Simulation summary

Compound	Case	Theory	Remark	Shift of the top interface's electron barrier from the stoichiometric interface's [eV]
wurtzite Al0.67Sc0.33N(0001) capacitor with short-circuited Mo(110) electrodes	8 cation planes thick, ordered alloy with zigzag chains of the rarer cation, bcc Mo strained to fit the film, abrupt single-domain model, with 2/3 N added for each outermost cation at its top interface, polarized away from the top interface	LDA on r²SCAN+rVV10 geometries	not checked against measurements; an electrode reconstructed	0.64